{"formula": "Cs2HgPtBr6", "sg": "I4/mmm", "xc": "r²SCAN+rVV10", "particle elongation (Gibbs–Wulff construction)": 1, "flatness of the equilibrium crystal shape": 1.11, "relative area of the most exposed facet family in the Wulff construction [%]": 54, "⟨γ⟩_Wulff [J m⁻²]": 0.23, "energy of formation of a 5 nm nanocrystal [eV per atom]": -1.056, "particle sphericity from the Wulff construction": 0.93}
{"formula": "distrontium rhodate (Sr2RhO4)", "sg": "I4_1/acd", "xc": "r²SCAN", "particle elongation (Gibbs–Wulff construction)": 1, "flatness of the equilibrium crystal shape": 1.4, "relative area of the most exposed facet family in the Wulff construction [%]": 43, "⟨γ⟩_Wulff [J m⁻²]": 0.889, "energy of formation of a 5 nm nanocrystal [eV per atom]": -2.109, "particle sphericity from the Wulff construction": 0.85}
{"formula": "ordered Hg0.8Cd0.2Se", "sg": "I-4m2", "xc": "r²SCAN+rVV10", "particle elongation (Gibbs–Wulff construction)": 1, "flatness of the equilibrium crystal shape": 1.318, "⟨γ⟩_Wulff [J m⁻²]": 0.32, "energy of formation of a 5 nm nanocrystal [eV per atom]": -0.250, "particle sphericity from the Wulff construction": 0.91}
{"formula": "YNiHg", "sg": "Cmcm", "xc": "r²SCAN", "particle elongation (Gibbs–Wulff construction)": 1.06, "flatness of the equilibrium crystal shape": 1.06, "relative area of the most exposed facet family in the Wulff construction [%]": 42, "⟨γ⟩_Wulff [J m⁻²]": 1.06, "energy of formation of a 5 nm nanocrystal [eV per atom]": -0.299, "particle sphericity from the Wulff construction": 0.92}
{"formula": "Rb3Ta(O2)4", "sg": "I-42m", "xc": "r²SCAN+rVV10", "particle elongation (Gibbs–Wulff construction)": 1, "flatness of the equilibrium crystal shape": 1.09, "relative area of the most exposed facet family in the Wulff construction [%]": 54, "⟨γ⟩_Wulff [J m⁻²]": 0.46, "energy of formation of a 5 nm nanocrystal [eV per atom]": -1.556, "particle sphericity from the Wulff construction": 0.94}
{"formula": "Dy3Au4Zn2", "sg": "Amm2", "xc": "r²SCAN+rVV10", "particle elongation (Gibbs–Wulff construction)": 1.01, "flatness of the equilibrium crystal shape": 1.103, "relative area of the most exposed facet family in the Wulff construction [%]": 31, "⟨γ⟩_Wulff [J m⁻²]": 1.44, "energy of formation of a 5 nm nanocrystal [eV per atom]": -0.587, "particle sphericity from the Wulff construction": 0.96}
{"formula": "Sc8CoCu2", "sg": "C2/m", "xc": "r²SCAN", "particle elongation (Gibbs–Wulff construction)": 1.02, "flatness of the equilibrium crystal shape": 1.04, "relative area of the most exposed facet family in the Wulff construction [%]": 18, "⟨γ⟩_Wulff [J m⁻²]": 1.42, "energy of formation of a 5 nm nanocrystal [eV per atom]": 0.059, "particle sphericity from the Wulff construction": 0.95}
{"formula": "Cu2MgSiTe4", "sg": "I-42m", "xc": "r²SCAN+rVV10", "particle elongation (Gibbs–Wulff construction)": 1, "flatness of the equilibrium crystal shape": 1.18, "⟨γ⟩_Wulff [J m⁻²]": 0.528, "energy of formation of a 5 nm nanocrystal [eV per atom]": -0.202, "particle sphericity from the Wulff construction": 0.95}
{"formula": "Hf3NbB4", "sg": "Amm2", "xc": "r²SCAN", "particle elongation (Gibbs–Wulff construction)": 1.06, "flatness of the equilibrium crystal shape": 1.17, "relative area of the most exposed facet family in the Wulff construction [%]": 37, "⟨γ⟩_Wulff [J m⁻²]": 2.68, "energy of formation of a 5 nm nanocrystal [eV per atom]": -0.526, "particle sphericity from the Wulff construction": 0.94}
{"formula": "BaMnSbF", "sg": "P4/nmm", "xc": "r²SCAN+rVV10", "particle elongation (Gibbs–Wulff construction)": 1, "flatness of the equilibrium crystal shape": 1.11, "relative area of the most exposed facet family in the Wulff construction [%]": 40, "⟨γ⟩_Wulff [J m⁻²]": 0.81, "energy of formation of a 5 nm nanocrystal [eV per atom]": -1.946, "particle sphericity from the Wulff construction": 0.94}
{"formula": "Li2Mg", "sg": "C2/m", "xc": "r²SCAN+rVV10", "particle elongation (Gibbs–Wulff construction)": 1.01, "flatness of the equilibrium crystal shape": 1.053, "relative area of the most exposed facet family in the Wulff construction [%]": 15, "⟨γ⟩_Wulff [J m⁻²]": 0.66, "energy of formation of a 5 nm nanocrystal [eV per atom]": 0.078, "particle sphericity from the Wulff construction": 0.96}
{"formula": "rhombohedral lanthanum chromium oxide", "xc": "r²SCAN+U", "particle elongation (Gibbs–Wulff construction)": 1, "flatness of the equilibrium crystal shape": 1.04, "relative area of the most exposed facet family in the Wulff construction [%]": 46, "⟨γ⟩_Wulff [J m⁻²]": 1.51, "energy of formation of a 5 nm nanocrystal [eV per atom]": -3.054, "particle sphericity from the Wulff construction": 0.927}
{"formula": "Sc5Hf5Ge6", "sg": "Amm2", "xc": "r²SCAN+rVV10", "particle elongation (Gibbs–Wulff construction)": 1.02, "flatness of the equilibrium crystal shape": 1.199, "⟨γ⟩_Wulff [J m⁻²]": 1.88, "energy of formation of a 5 nm nanocrystal [eV per atom]": -0.551, "particle sphericity from the Wulff construction": 0.95}
{"formula": "GeAsTe3", "sg": "P2_1/m", "xc": "r²SCAN+rVV10", "particle elongation (Gibbs–Wulff construction)": 1.03, "flatness of the equilibrium crystal shape": 1.331, "relative area of the most exposed facet family in the Wulff construction [%]": 23, "⟨γ⟩_Wulff [J m⁻²]": 0.29, "energy of formation of a 5 nm nanocrystal [eV per atom]": 0.088, "particle sphericity from the Wulff construction": 0.92}
{"formula": "DyRu2P2", "sg": "I4/mmm", "xc": "r²SCAN", "particle elongation (Gibbs–Wulff construction)": 1, "flatness of the equilibrium crystal shape": 1.49, "relative area of the most exposed facet family in the Wulff construction [%]": 30, "⟨γ⟩_Wulff [J m⁻²]": 1.61, "energy of formation of a 5 nm nanocrystal [eV per atom]": -0.948, "particle sphericity from the Wulff construction": 0.93}
{"formula": "SrMg4Pd2", "sg": "P4_2/mnm", "xc": "r²SCAN+rVV10", "particle elongation (Gibbs–Wulff construction)": 1.05, "flatness of the equilibrium crystal shape": 1, "⟨γ⟩_Wulff [J m⁻²]": 0.991, "energy of formation of a 5 nm nanocrystal [eV per atom]": -0.286, "particle sphericity from the Wulff construction": 0.97}
{"formula": "Y2Sc6O", "sg": "I4/mmm", "xc": "r²SCAN", "particle elongation (Gibbs–Wulff construction)": 1.01, "flatness of the equilibrium crystal shape": 1, "relative area of the most exposed facet family in the Wulff construction [%]": 35, "⟨γ⟩_Wulff [J m⁻²]": 1.055, "energy of formation of a 5 nm nanocrystal [eV per atom]": -0.408, "particle sphericity from the Wulff construction": 0.96}
{"formula": "beta-WB", "sg": "Cmcm", "xc": "r²SCAN", "particle elongation (Gibbs–Wulff construction)": 1.05, "flatness of the equilibrium crystal shape": 1.06, "relative area of the most exposed facet family in the Wulff construction [%]": 65.4, "⟨γ⟩_Wulff [J m⁻²]": 2.43, "energy of formation of a 5 nm nanocrystal [eV per atom]": -0.155, "particle sphericity from the Wulff construction": 0.90}
{"formula": "Sr3Nb2O7", "sg": "I4/mmm", "xc": "r²SCAN", "particle elongation (Gibbs–Wulff construction)": 1, "flatness of the equilibrium crystal shape": 1.153, "relative area of the most exposed facet family in the Wulff construction [%]": 29, "⟨γ⟩_Wulff [J m⁻²]": 1.05, "energy of formation of a 5 nm nanocrystal [eV per atom]": -2.951, "particle sphericity from the Wulff construction": 0.92}
{"formula": "BaLa5Se8", "sg": "I-4", "xc": "r²SCAN+rVV10", "particle elongation (Gibbs–Wulff construction)": 1.02, "flatness of the equilibrium crystal shape": 1, "⟨γ⟩_Wulff [J m⁻²]": 0.78, "energy of formation of a 5 nm nanocrystal [eV per atom]": -2.186, "particle sphericity from the Wulff construction": 0.97, "relative area of the {001} form in the equilibrium morphology [%]": 5.6}
{"formula": "Dy3Sc2Te7", "sg": "C2/m", "xc": "r²SCAN", "particle elongation (Gibbs–Wulff construction)": 1.04, "flatness of the equilibrium crystal shape": 1.112, "relative area of the most exposed facet family in the Wulff construction [%]": 37, "⟨γ⟩_Wulff [J m⁻²]": 0.45, "energy of formation of a 5 nm nanocrystal [eV per atom]": -1.428, "particle sphericity from the Wulff construction": 0.90}
{"formula": "ZrCoGe", "sg": "Pnma", "xc": "r²SCAN", "particle elongation (Gibbs–Wulff construction)": 1.12, "flatness of the equilibrium crystal shape": 1.07, "relative area of the most exposed facet family in the Wulff construction [%]": 28, "⟨γ⟩_Wulff [J m⁻²]": 1.889, "energy of formation of a 5 nm nanocrystal [eV per atom]": -0.449, "particle sphericity from the Wulff construction": 0.95}
{"formula": "C15 ZrCo2", "xc": "r²SCAN", "particle elongation (Gibbs–Wulff construction)": 1, "flatness of the equilibrium crystal shape": 1, "⟨γ⟩_Wulff [J m⁻²]": 2.344, "energy of formation of a 5 nm nanocrystal [eV per atom]": 0.034, "particle sphericity from the Wulff construction": 0.99}
{"formula": "HfNb2C3", "sg": "P-3m1", "xc": "r²SCAN", "particle elongation (Gibbs–Wulff construction)": 1, "flatness of the equilibrium crystal shape": 1.002, "relative area of the most exposed facet family in the Wulff construction [%]": 100, "⟨γ⟩_Wulff [J m⁻²]": 1.66, "energy of formation of a 5 nm nanocrystal [eV per atom]": -0.623, "particle sphericity from the Wulff construction": 0.81}
{"formula": "Ni6Zn3In", "sg": "P2_1/m", "xc": "r²SCAN+rVV10", "particle elongation (Gibbs–Wulff construction)": 1, "flatness of the equilibrium crystal shape": 1.05, "relative area of the most exposed facet family in the Wulff construction [%]": 29, "⟨γ⟩_Wulff [J m⁻²]": 1.967, "energy of formation of a 5 nm nanocrystal [eV per atom]": 0.030, "particle sphericity from the Wulff construction": 0.93}
{"formula": "NbAs", "sg": "I41md", "xc": "r²SCAN", "particle elongation (Gibbs–Wulff construction)": 1, "flatness of the equilibrium crystal shape": 1.022, "relative area of the most exposed facet family in the Wulff construction [%]": 28, "⟨γ⟩_Wulff [J m⁻²]": 2.00, "energy of formation of a 5 nm nanocrystal [eV per atom]": -0.521, "particle sphericity from the Wulff construction": 0.97}
{"formula": "1T-TiSe2", "sg": "P-3m1", "xc": "r²SCAN+D4", "particle elongation (Gibbs–Wulff construction)": 1, "flatness of the equilibrium crystal shape": 3.57, "relative area of the most exposed facet family in the Wulff construction [%]": 62, "⟨γ⟩_Wulff [J m⁻²]": 0.30, "energy of formation of a 5 nm nanocrystal [eV per atom]": -1.236, "particle sphericity from the Wulff construction": 0.71}
{"formula": "Ca2Au17", "sg": "R-3m", "xc": "r²SCAN+rVV10", "particle elongation (Gibbs–Wulff construction)": 1.07, "flatness of the equilibrium crystal shape": 1, "relative area of the most exposed facet family in the Wulff construction [%]": 16, "⟨γ⟩_Wulff [J m⁻²]": 1.15, "energy of formation of a 5 nm nanocrystal [eV per atom]": -0.070, "particle sphericity from the Wulff construction": 0.98}
{"formula": "TaMo3B2C2", "sg": "Amm2", "xc": "r²SCAN", "particle elongation (Gibbs–Wulff construction)": 1, "flatness of the equilibrium crystal shape": 1.008, "⟨γ⟩_Wulff [J m⁻²]": 2.11, "energy of formation of a 5 nm nanocrystal [eV per atom]": -0.266}
{"formula": "monocalcium aluminate (CaAl2O4)", "sg": "P2_1/m", "xc": "r²SCAN", "particle elongation (Gibbs–Wulff construction)": 1.23, "flatness of the equilibrium crystal shape": 1.01, "relative area of the most exposed facet family in the Wulff construction [%]": 25, "⟨γ⟩_Wulff [J m⁻²]": 1.26, "energy of formation of a 5 nm nanocrystal [eV per atom]": -3.215, "particle sphericity from the Wulff construction": 0.874}
{"formula": "Ti3PdO", "sg": "Cmcm", "xc": "r²SCAN", "particle elongation (Gibbs–Wulff construction)": 1.1, "flatness of the equilibrium crystal shape": 1, "relative area of the most exposed facet family in the Wulff construction [%]": 33, "⟨γ⟩_Wulff [J m⁻²]": 1.925, "energy of formation of a 5 nm nanocrystal [eV per atom]": -1.195, "particle sphericity from the Wulff construction": 0.95}
{"formula": "HfTaB2", "sg": "Amm2", "xc": "r²SCAN", "particle elongation (Gibbs–Wulff construction)": 1.1, "flatness of the equilibrium crystal shape": 1.05, "relative area of the most exposed facet family in the Wulff construction [%]": 38.2, "⟨γ⟩_Wulff [J m⁻²]": 3.11, "energy of formation of a 5 nm nanocrystal [eV per atom]": -0.537, "particle sphericity from the Wulff construction": 0.94}